Computed values

Crystal & Symmetry & System & Method & Result \\
\hline
beta-Sn & - & (100) biaxial strain, ε = +0.8% & WC+SOC & density of states within about 0.2 eV of the Fermi level 0.491 states/eV per atom; mean Fermi velocity 12.11 10⁵ m/s \\
Ge3 Si2 Sn1 & P3m1 & - & MS0 & density of states within about 0.2 eV of the Fermi level 0.017 states/eV per atom \\
Ga2 La1 Ni4 Zr1 & P-6m2 & - & DFT (LDA) & density of states within about 0.2 eV of the Fermi level 0.737 states/eV per atom \\
VW2 & P-3m1 & - & LDA+SOC & density of states within about 0.2 eV of the Fermi level 0.508 states/eV per atom; mean Fermi velocity 6.172 10⁵ m/s \\